r²SCAN predicts that the (100) surface plane of CeRu4Sn6 intermetallic (I-42m, No. 121) (slab thickness = 10.3 Å) has an average nearest-neighbor distance of 2.652 Å, a height difference between the highest and lowest nuclei in the film of 9.288 Å and a smallest interatomic separation of 2.573 Å.
r²SCAN gives an Au<sub>2</sub>AgCuIn(11-20) slab (#160) (7.4 Å film) an average nearest-neighbor distance of 2.645 Å, a height difference between the highest and lowest nuclei in the film of 7.056 Å and a smallest interatomic separation of 2.406 Å.
r²SCAN gives a MgCd<sub>2</sub>Hg<sub>2</sub>Se<sub>5</sub>(100) slab (#119) (8.6 Å film) an average nearest-neighbor distance of 2.583 Å, a height difference between the highest and lowest nuclei in the film of 7.079 Å and a smallest interatomic separation of 2.512 Å.
r²SCAN gives a PdAu<sub>3</sub>Sn<sub>6</sub>(11-20) slab (#156) (4.5 Å film) an average nearest-neighbor distance of 2.724 Å, a height difference between the highest and lowest nuclei in the film of 2.706 Å and a smallest interatomic separation of 2.676 Å.